DFT results

PtSi [Pnma, #62], Cl in an interstitial position (Cl_i), forcing a single Pt atom off its regular site / DFT-PBEsol (remark: the crystal distorts easily, so it may depend on the cell; may depend on the cell's size) / distance from the Cl defect atom to the nearest Pt site of the perfect lattice 1.08 Å